formula; space group; system; method; remark; result
Rb2NaMnO4; P21/m; Tc substituting for Mn, 1 in 4; r²SCAN+rVV10; doubtful: the cell isn't fully relaxed; "total magnetic moment per cell 4 Bohr magnetons; highest spin magnetic moment among all atomic sites 1.543 Bohr magnetons"
ordered Zr0.75Ti0.25S2; -; neutral missing S atom (VS) (next to 1 Ti and 2 Zr) in a sheet, periodic cell with 36 atoms; r2SCAN meta-GGA; doubtful: the run may have ended in a false, metastable or unconverged electronic or spin state; "total magnetic moment per cell 2 Bohr magnetons; highest spin magnetic moment among all atomic sites 0.575 Bohr magnetons"
infinite-layer LaNiO2; -; Al on the Ni site (AlNi), sublattice concentration 1/8; HISS; -; "total magnetic moment per cell 1.889 Bohr magnetons; highest spin magnetic moment among all atomic sites 1.386 Bohr magnetons"
rhombohedral β-CuCNS; -; vanadium on the Cu site, V doping level: 25%; DFT (PBEsol); -; "total magnetic moment per cell 4 Bohr magnetons; highest spin magnetic moment among all atomic sites 2.154 Bohr magnetons"
AgCuF6; R-3; Cd on the Cu site (CdCu), sublattice concentration 1/4; DFT (PBEsol); -; "total magnetic moment per cell 0.992 Bohr magnetons; highest spin magnetic moment among all atomic sites 0.348 Bohr magnetons"
wurtzite MgTe; P6_3mc; Nb on the Mg site (NbMg), sublattice concentration 1/24; r2SCAN meta-GGA; -; "total magnetic moment per cell 3 Bohr magnetons; highest spin magnetic moment among all atomic sites 2.148 Bohr magnetons"
CsMgI3; P6_3/mmc; S on the I site (SI), sublattice concentration 1/18; r2SCAN meta-GGA; -; "total magnetic moment per cell 0.998 Bohr magnetons; highest spin magnetic moment among all atomic sites 0.484 Bohr magnetons"
VPd3; Pm-3m; In substituting for V, 1 in 8; r²SCAN+D3(BJ)-ATM; doubtful; total magnetic moment per cell 9.973 Bohr magnetons
Na2NiFeF7; Imma; Co substituting for Ni, 1 in 4; r2SCAN meta-GGA; not the ground state; "total magnetic moment per cell 29 Bohr magnetons; highest spin magnetic moment among all atomic sites 4.160 Bohr magnetons"
CaTlI3; -; Cd on the Tl site (CdTl) in a sheet, sublattice concentration 1/6; DFT (PBEsol); -; "total magnetic moment per cell 1 Bohr magnetons; highest spin magnetic moment among all atomic sites 0.393 Bohr magnetons"
MgCd2Zn2O5; I-4m2; Cu substituting for Zn, 1 in 10; r2SCAN meta-GGA; -; "total magnetic moment per cell 1 Bohr magnetons; highest spin magnetic moment among all atomic sites 0.665 Bohr magnetons"
NaBTiO4; I-4; Cd substituting for B, 1 in 5; r2SCAN meta-GGA; -; "total magnetic moment per cell 1 Bohr magnetons; highest spin magnetic moment among all atomic sites 0.059 Bohr magnetons"
CaLa2ZrO6; P21/c; F substituting for O (site 3 of 3), 1 in 24; r²SCAN+D3(BJ); -; "total magnetic moment per cell 1 Bohr magnetons; highest spin magnetic moment among all atomic sites 0.278 Bohr magnetons"
AgIn2Te3I; P1; neutral Te on the I site (TeI), periodic cell with 28 atoms; BEEF-vdW; doubtful: the moment doesn't fit the electron count, so bands are partly filled on this k-mesh; "total magnetic moment per cell 0.799 Bohr magnetons; highest spin magnetic moment among all atomic sites 0.198 Bohr magnetons"
KMnCl3; P21/m; neutral Mn interstitial, 30-atom cell; r2SCAN meta-GGA; not the ground state; "total magnetic moment per cell 33 Bohr magnetons; highest spin magnetic moment among all atomic sites 4.456 Bohr magnetons"
Ag3SbF12; P-1; O on the F site (OF) (site 2 of 6), sublattice concentration 1/24; r²SCAN+rVV10; -; "total magnetic moment per cell 1 Bohr magnetons; highest spin magnetic moment among all atomic sites 0.996 Bohr magnetons"
thortveitite-type Y2Si2O7; -; Ag on the Si site (AgSi), sublattice concentration 1/6; r²SCAN+D3(BJ); -; "total magnetic moment per cell 1 Bohr magnetons; highest spin magnetic moment among all atomic sites 0.322 Bohr magnetons"
SrInP; P3m1; neutral Sr vacancy, 27-atom cell; HSE06 hybrid DFT; doubtful; "total magnetic moment per cell 0.250 Bohr magnetons; highest spin magnetic moment among all atomic sites 0.020 Bohr magnetons"
Rb2ReFCl5; I4mm; neutral Re vacancy, 36-atom cell; HLE17; -; "total magnetic moment per cell 5 Bohr magnetons; highest spin magnetic moment among all atomic sites 1.978 Bohr magnetons"
VMo2CrO6; R3; Nb on the Cr site (Nb_Cr), sublattice concentration 1/4; DFT (PBEsol); doubtful; "total magnetic moment per cell 0.000 Bohr magnetons; highest spin magnetic moment among all atomic sites 0.000 Bohr magnetons"
Rb2TeO4; I4/mmm; neutral F interstitial, 35-atom cell; r²SCAN+rVV10; -; "total magnetic moment per cell 1 Bohr magnetons; highest spin magnetic moment among all atomic sites 0.157 Bohr magnetons"
RbNaS; P4/nmm; Pb on the Na site (PbNa), sublattice concentration 1/8; DFT (PBEsol); -; "total magnetic moment per cell 0.923 Bohr magnetons; highest spin magnetic moment among all atomic sites 0.164 Bohr magnetons"
CsLaTe2; P63/mmc; neutral Te vacancy, 32-atom cell; MGGAC; doubtful: the moment doesn't fit the electron count, so bands are partly filled on this k-mesh; "total magnetic moment per cell 1.49 Bohr magnetons; highest spin magnetic moment among all atomic sites 0.107 Bohr magnetons"
SrTiO3; Imma; N on the O site (NO) (5-fold site), N doping level: 4.17%; mTASK; -; "total magnetic moment per cell 1 Bohr magnetons; highest spin magnetic moment among all atomic sites 0.604 Bohr magnetons"
InAlSe3; Cc; Ti substituting for In, 1 in 6; rVV10; -; "total magnetic moment per cell 0.926 Bohr magnetons; highest spin magnetic moment among all atomic sites 0.684 Bohr magnetons"
PdCo2NiGe2; P3m1; Fe on the Ni site (FeNi), sublattice concentration 1/6; HSE06 hybrid DFT; doubtful; total magnetic moment per cell 21.27 Bohr magnetons
RbPb2Br5; Fmmm; In substituting for Pb, 1 in 8; r²SCAN+rVV10; -; "total magnetic moment per cell 1 Bohr magnetons; highest spin magnetic moment among all atomic sites 0.352 Bohr magnetons"
beta-Li3PO4; Pmn2_1; N on the O site (NO) (site 3 of 3), sublattice concentration 1/16; AM05; -; "total magnetic moment per cell 1 Bohr magnetons; highest spin magnetic moment among all atomic sites 0.746 Bohr magnetons"
Ca3SbBr3; Pm-3m; neutral Br on the Sb site (BrSb), periodic cell with 28 atoms; PBEsol+D3(BJ)-ATM; -; "total magnetic moment per cell 0.001 Bohr magnetons; highest spin magnetic moment among all atomic sites 0.000 Bohr magnetons"
Mg3In2SnO8; Cm; neutral Mg on the In site (MgIn) (site 1 of 2), periodic cell with 28 atoms; DFT (PBEsol); -; "total magnetic moment per cell 1 Bohr magnetons; highest spin magnetic moment among all atomic sites 0.156 Bohr magnetons"
cubic Laves phase UIr2; -; Zr on the U site (ZrU), sublattice concentration 1/8; r2SCAN meta-GGA; doubtful; total magnetic moment per cell 13.05 Bohr magnetons
Mg3CdZn3O7; Cm; neutral missing Mg atom (VMg) (site 1 of 3), periodic cell with 28 atoms; vdW-DF2; doubtful: the run may have ended in a false, metastable or unconverged electronic or spin state; total magnetic moment per cell 2 Bohr magnetons